Computed values

With r2SCAN, we obtain for an O atom (neighbours In at 2.08 Å (which has 4 O), In at 2.18 Å (5 O), In at 2.28 Å (6 O), In at 2.33 Å (5 O); 2.65 Å from the defect) at an O vacancy (charge +2; the missing O was bonded to 3 In and 1 Ga; nearest metals In at 1.7 Å, Ga at 2.5 Å, In at 2.5 Å, In at 2.6 Å and Zn at 3.0 Å) in low-density a-InGaZnO4 model with ρ = 5.53 g·cm⁻³ (remark: such values missed their lab check; a learned potential made the glass; includes a lasting rearrangement of the glass) a quadrupole coupling C_Q of ¹⁷O of -2.74 MHz and a field-gradient asymmetry η of 0.60.